Simulation summary

1. atomic boron adsorbed on the Al–Rh-terminated (110) surface of RhAl, 1.3 B atoms/nm², most stable site: rev-vdW-DF2 largest shift in a host atom's position 0.10 Å, elastic strain energy stored in the host lattice 0.22 eV
2. inward-diffusion transition state of N at the stepped Mo(321) surface, the most weakly bound atom of an adsorbed layer of 5.4 N atoms/nm² (3 per cell), with the others left on the surface, between its most stable site up to 2.15 Å deep and that 2.15 to 4.3 Å deep: rev-vdW-DF2 maximal host-lattice displacement u_max produced jointly by all N atoms in the cell 0.63 Å, host deformation energy E_def (per cell, all N atoms combined) 2.32 eV
3. transition state for B diffusion into Al/Ru-terminated RuAl(110), 1.3 B atoms/nm², between its most stable site on the surface and that up to 2.15 Å deep: rev-vdW-DF2 largest shift in a host atom's position 1.20 Å, elastic strain energy stored in the host lattice 1.74 eV
4. atomic Si on the N-terminated ε-TaN(10-11) surface, 1.2 Si atoms/nm², most stable site: rev-vdW-DF2 largest shift in a host atom's position 0.16 Å, elastic strain energy stored in the host lattice 0.39 eV
5. subsurface F_i at the Si-terminated hexagonal MoSi2(10-11) surface, 1.4 F atoms/nm², most stable site 2.15 to 4.3 Å deep: rev-vdW-DF2 (remark: metastable, as a structure with a displaced host atom lies lower) largest shift in a host atom's position 0.79 Å, elastic strain energy stored in the host lattice 2.19 eV
6. subsurface B interstitial in Si-terminated C49-TiSi2(021), axes a < c < b, 1.2 B atoms/nm², most stable site up to 2.37 Å deep: rev-vdW-DF2 (remark: the real surface would probably be partly covered by its own adatoms; metastable, as a structure with a displaced host atom lies lower) largest shift in a host atom's position 0.55 Å, elastic strain energy stored in the host lattice 1.01 eV
7. atomic P on the Pd(111) surface, 1.7 P atoms/nm², most stable site: rev-vdW-DF2 largest shift in a host atom's position 0.08 Å, elastic strain energy stored in the host lattice 0.08 eV
8. subsurface interstitial N under the ferromagnetic Ni(111) surface, 2.1 N atoms/nm², most stable site 2.15 to 4.3 Å deep: rev-vdW-DF2 largest shift in a host atom's position 0.16 Å, elastic strain energy stored in the host lattice 0.41 eV
9. interstitial O beneath the TiN(100) surface, 1.4 O atoms/nm², most stable site 2.15 to 4.3 Å deep: rev-vdW-DF2 largest shift in a host atom's position 0.42 Å, elastic strain energy stored in the host lattice 2.88 eV
10. transition state for O diffusion into Si/Ti-terminated TiSi(210), axes b < c < a, the most weakly bound atom of an adsorbed layer of 10.3 O atoms/nm² (10 per cell), with the others left on the surface, between its most stable site up to 2.15 Å deep and that 2.15 to 4.3 Å deep: rev-vdW-DF2 maximal host-lattice displacement u_max produced jointly by all O atoms in the cell 0.57 Å, host deformation energy E_def (per cell, all O atoms combined) 5.03 eV
11. B absorbed interstitially below the stepped Ru(10-15) surface, 1.0 B atoms/nm², most stable site 2.15 to 4.3 Å deep: rev-vdW-DF2 largest shift in a host atom's position 0.17 Å, elastic strain energy stored in the host lattice 0.90 eV